Calculated properties

| Compound | Space group | Method | Lattice constant a [Å] | Lattice constant b [Å] | Lattice constant c [Å] | Density [g/cm³] | Mean distance to the nearest neighbour [Å] | Β of the conventional cell [°] | expt. |
|---|---|---|---|---|---|---|---|---|---|
| Ta2O5 | C2/m | DFT-PBEsol | 8.560 | 6.725 | 5.796 | 5.847 | 1.878 | 131.2 | Ta2O5 (phase not stated): density 8.2 g/cm³ (printed as specific gravity) |